Simulation summary

r2SCAN+rVV10 run on CaMgSi2O6 in non-crystalline form, reaction Mg-O + NH3 → Mg-NH2 + H-O of one molecule with one Mg-O bond, at one 1.99 Å bond picked as typical, with the attacked Mg bonded to 5 O, and the leaving O to 1 Si, 1 Mg and 1 Ca at angles of 101° and 114° to the bond, in the product (remark: a learned potential made the glass; other bonds change too; the product is barely a minimum) finished: net atomic charge on the attacked Mg (Bader) = 1.67 e, Bader charge of the leaving oxygen = -1.51 e, Bader charge q of the N from the incoming molecule = -1.55 e, partial charge (Bader) on the transferred H = 0.62 e